Simulation summary

Q: What does r2SCAN give for an O atom (bonded to 2 In and 1 Ga; 3.51 Å from the defect) at an O vacancy holding two H (charge 0; as two H on metals; the missing O was bonded to 3 In and 1 Zn; nearest metals In at 1.8 Å, Zn at 2.0 Å, In at 2.2 Å, In at 2.6 Å and Ga at 3.5 Å) in amorphous InGaZnO4 (a-InGaZnO4) (remark: such values missed their lab check; a learned potential made the glass; includes a lasting rearrangement of the glass)?
A: The ¹⁷O quadrupolar coupling constant C_Q is 5.89 MHz and the EFG asymmetry parameter η is 0.21.

Q: What does r2SCAN give for an O atom (neighbours Zn at 2.00 Å (which has 4 O), Zn at 2.01 Å (4 O), Zn at 2.05 Å (4 O), In at 2.06 Å (4 O); 2.7 Å from the defect) at an O vacancy (charge +1; the missing O was bonded to 3 In; nearest metals In at 2.1 Å, In at 2.1 Å, In at 2.5 Å, Zn at 2.9 Å and In at 3.3 Å) in amorphous In-Ga-Zn oxide (In:Ga:Zn = 4:2:3) (remark: a learned potential made the glass; it may ionize in a larger cell; this form is never the stable one in HSE06)?
A: The N_s↑ − N_s↓ in the atom's PAW sphere is 0.010 electrons and the spin-up minus spin-down p occupancy of the atom's PAW sphere is 0.071 electrons.